First-principles data

Crystal	Symmetry	Theory	Strongest infrared line [cm-1]	Strongest infrared line's intensity [km/mol]	Total infrared intensity [km/mol]	Highest polar longitudinal frequency [cm-1]
Bi₂NiMnO₆	#15	r2SCAN+U and PBEsol+U	418	1226	10381	639
Ca₃ZnO₄	#31	DFT-r2SCAN	250	1456	4622	611
Hf3Ni4Bi2Sb2	I-42m	DFT-r2SCAN	224	886	2315	243
AgZn3GaS5	P1	DFT-r2SCAN	257	246	2648	383
Ca₂ZrMoO₆	#14	r2SCAN+U and HSE06	508	1469	13039	746
Cu₃Ga₃SiSe₈	#81	DFT-r2SCAN	417	554	2802	423
β-Ni(OH)₂	-	r2SCAN+U+rVV10 and HSE06	514	1065	1916	3798
RbAuCl₄	#15	r2SCAN+rVV10 and r2SCAN	348	105	307	361